Simulation summary

Within rSCAN, Ta<sub>3</sub>C<sub>2</sub>N (space group Ama2, no. 40) (remark: doubtful: it includes the strain energy of another functional's geometry) is found to have an energy of mixing from TaN and TaC in the P-62m structure of -40.90 meV/atom.